Calculated properties

r2SCAN predicts that Zn2SiGeN4 [P21] has a static εr of 9.3.